crystal, symmetry, system, functional, calculated max. energy gap near E_F [eV], calculated gap between the highest occupied and lowest unoccupied levels [eV]
Cd₂S₅SeZn₄, Cm, "neutral Se self-interstitial, simulation box of 36 atoms", HSE, 1.752, 1.752